Compound, Space group, System, Theory, Remark, Result
LaSnAlTiO₆, F4̄3m, "-3.6% [001] uniaxial strain, lateral dimensions fixed", DFT-PBEsol, -, direction-averaged hole mass mh (harmonic mean) 0.521 m_0; energy relative to the unstrained structure 17.29 meV atom⁻¹; σ_uniaxial (tensile > 0) -14.03 GPa
SnSiO₄, Cmmm, 6 GPa, DFT-PBE, -, direction-averaged hole mass mh (harmonic mean) 1.376 m_0
GaAl₆SbAs₆, Cm, -, DFT-r2SCAN, doubtful, direction-averaged hole mass mh (harmonic mean) 0.374 m_0
Ge₂HfTiO₆, Amm2, -, DFT-r2SCAN, -, direction-averaged hole mass mh (harmonic mean) 0.749 m_0
HgMg₃S₂Se₂, Cmm2, -, AM05, doubtful, direction-averaged hole mass mh (harmonic mean) 0.462 m_0
InGaS2, -, "sheet, -1% biaxial strain in its plane", DFT-PBEsol, doubtful, direction-averaged hole mass mh (harmonic mean) 2.628 m_0
WMo₃S₈, Pmm2, (001)-plane biaxial strain: +2.4%, PBE+D3(BJ), -, direction-averaged hole mass mh (harmonic mean) 0.754 m_0; energy relative to the unstrained structure 8.107 meV atom⁻¹; average in-plane stress (tensile positive) 3.131 GPa
Zn₂GeSiN₄, Pc, "biaxially strained by +3% in the (010) plane, cell otherwise fixed", DFT-PBEsol, doubtful, direction-averaged hole mass mh (harmonic mean) 0.636 m_0; energy relative to the unstrained structure 26.29 meV atom⁻¹
ScInN₂, P4/mmm, -, DFT-PBE, doubtful, direction-averaged hole mass mh (harmonic mean) 0.528 m_0
GeSi2O6, C222, -, DFT (LDA), doubtful, direction-averaged hole mass mh (harmonic mean) 2.801 m_0
LiBi₂NbO₆, Pm, (010)-plane biaxial strain: +2%, DFT-PBEsol, -, direction-averaged hole mass mh (harmonic mean) 2.674 m_0; energy relative to the unstrained structure 1.257 meV atom⁻¹; average in-plane stress (tensile positive) 0.942 GPa
LiBiCl₄, C2/m, -, PBE+D4, doubtful, direction-averaged hole mass mh (harmonic mean) 1.585 m_0